DFT results

Compound  Space group  Functional  Energy of cohesion [eV atom⁻¹]  experimental value
Cs1 Ga1 H1 P1  P3m1  AFQMC  2.854  -
As1 B5 P2 Sb2  C2  AFQMC  4.634  -
wurtzite AlSb  P63mc  AFQMC  3.488  AlSb (ZnS type, F-43m): cohesive energy = 160 kcal/mol (atomization enthalpy at 298 K, thermochemical cycle)
C1 In1 N1 Si1  P3m1  AFQMC  5.117  -